Computed values

1. amorphous InGaZnO₄ (a-InGaZnO₄), In atom (bonded to 6 O; to 5 O without the defect; 3.64 Å from the defect) at interstitial H (charge +1; as a hydroxyl; nearest metals Zn at 2.3 Å, Zn at 2.3 Å, Zn at 2.5 Å, In at 2.6 Å and Ga at 2.9 Å): r²SCAN (remark: such values missed their lab check, which had only other elements; a learned potential made the glass) ¹¹⁵In NQCC (C_Q) 416 MHz, quadrupolar asymmetry parameter η_Q 0.55